HSE predicts that Ni$_{3}$ZnO$_{7}$ (R$\bar{3}$) has a calculated minimum direct band gap of 2.70 eV.

HSE gives MgTe (P4/nmm) a calculated minimum direct band gap of 2.46 eV. In the lab, MgTe (zincblende, F-43m) shows a band gap of 3.4 eV (direct, low temperature).